DFT results

1. GaN, Ca-P pair (Ca$_{\mathrm{Ga}}$–P$_{\mathrm{N}}$), charge 0, spin 1/2, about C3v symmetry, nucleus: Ca with 4 N at 2.18 to 2.58 Å and 1 P at 2.61 Å, part of the defect, 2.61 Å from the atom with the most spin: r²SCAN on HSE06 geometries (remark: the isotropic part lacks core polarization) a$_{iso}$ for calcium-43 -19.4 MHz, anisotropic ⁴³Ca hyperfine constant b (A∥ = a + 2b) -5.46 MHz
2. AlN, Ca-Sc pair (Ca$_{\mathrm{Al}}$–Sc$_{\mathrm{Al}}$), charge 0, spin 1/2, about C1 symmetry, nucleus: Ca with 4 N at 2.18 to 2.23 Å, part of the defect, 2.23 Å from the atom with the most spin: PBEsol on HSE06 geometries (remark: the isotropic part lacks core polarization) a$_{iso}$ for calcium-43 6.78 MHz, anisotropic ⁴³Ca hyperfine constant b (A∥ = a + 2b) -8.48 MHz